First-principles data

Compound; Symmetry; Case; Method; Result
beta-cadmium oxalate; -; Si-for-C substitution, 25% Si; DFT-HSE06; "lattice parameter a 5.753 Å; cell length b 5.846 Å; unit cell dimension c 6.120 Å; avg. dopant–NN distance (2 neighbors) 1.581 Å; atomic volume change ΔΩ/Ω0 4.165 %"
AgIn2NaTe4; I-4, #82; Cd-for-Ag substitution, 1 in 4; DFT-r2SCAN; "lattice parameter a 6.788 Å; unit cell dimension c 12.78 Å; avg. dopant–NN distance (4 neighbors) 2.875 Å; atomic volume change ΔΩ/Ω0 1.726 %"
CdFr2Se2; Ibam, #72; Al-for-Cd substitution, 1 in 6; DFT-r2SCAN; "lattice parameter a 7.820 Å; cell length b 14.88 Å; unit cell dimension c 7.077 Å; avg. dopant–NN distance (4 neighbors) 2.434 Å; atomic volume change ΔΩ/Ω0 1.133 %"
Ba3In2P4; C2/c, #15; Si-for-In substitution, 1 in 8; DFT-r2SCAN; "lattice parameter a 14.02 Å; cell length b 10.90 Å; unit cell dimension c 7.064 Å; avg. dopant–NN distance (4 neighbors) 2.326 Å; atomic volume change ΔΩ/Ω0 -1.374 %"
Ge2SnZr5; Fmmm, #69; -; DFT-r2SCAN; "lattice parameter a 10.20 Å; cell length b 10.20 Å; unit cell dimension c 12.77 Å"
cubic perovskite BaNbO3; Pm-3m; Al substituting for Nb, 1 in 7; DFT-r2SCAN; "lattice parameter a 4.070 Å; avg. dopant–NN distance (6 neighbors) 1.987 Å; atomic volume change ΔΩ/Ω0 -2.186 %"
A15 trichromium silicide; -; Fe-for-Si substitution, 12.5% Fe; DFT-r2SCAN; "lattice parameter a 4.484 Å; avg. dopant–NN distance (12 neighbors) 2.509 Å; atomic volume change ΔΩ/Ω0 0.271 %"
ordered Hf0.25Zr0.25Ti0.5Se2; C2/m, #12; -; r²SCAN+D3(BJ); "lattice parameter a 12.20 Å; cell length b 7.322 Å; unit cell dimension c 8.797 Å; mass density 5.845 g/cc; mean NN distance 2.587 Å; angle β between the conventional lattice vectors a and c 133.9 deg"
Ga3N2Y7; P2/m, #10; Sn-for-Ga substitution (16-fold site), 1 in 6; DFT-r2SCAN; "lattice parameter a 4.764 Å; cell length b 4.632 Å; unit cell dimension c 12.24 Å; avg. dopant–NN distance (16 neighbors) 3.558 Å; atomic volume change ΔΩ/Ω0 0.914 %"
Ca2Ni12P7; P-6, #174; Sr-for-Ca substitution (15-fold site), 1 in 4; DFT-r2SCAN; "lattice parameter a 9.030 Å; unit cell dimension c 3.669 Å; avg. dopant–NN distance (15 neighbors) 2.978 Å; atomic volume change ΔΩ/Ω0 0.985 %"
Al5Rh; I4/mcm, #140; -; DFT-r2SCAN; "lattice parameter a 6.387 Å; unit cell dimension c 9.668 Å"
Ba3Rh; Cmcm; -; DFT-r2SCAN; "lattice parameter a 4.309 Å; cell length b 14.90 Å; unit cell dimension c 10.95 Å; mass density 4.866 g/cc; mean NN distance 3.124 Å; shortest interatomic distance 2.997 Å"
TiTa6W5; Immm; -; DFT-r2SCAN; "lattice parameter a 4.560 Å; cell length b 6.470 Å; unit cell dimension c 13.74 Å; mass density 16.82 g/cc; mean NN distance 2.783 Å; shortest interatomic distance 2.777 Å"
AlCuHfIr; F-43m, #216; -; DFT-r2SCAN; lattice parameter a 6.252 Å
ScAl5N6; P3m1; Si substituting for Al (site 1 of 5), 1 in 20; DFT-HSE06; "lattice parameter a 3.147 Å; unit cell dimension c 15.35 Å; avg. dopant–NN distance (4 neighbors) 1.780 Å; atomic volume change ΔΩ/Ω0 -0.195 %"
ordered InP0.25As0.25Sb0.5; P3m1, #156; -; DFT-r2SCAN; "lattice parameter a 4.431 Å; unit cell dimension c 14.61 Å; mass density 5.404 g/cc; mean NN distance 2.684 Å; shortest interatomic distance 2.568 Å"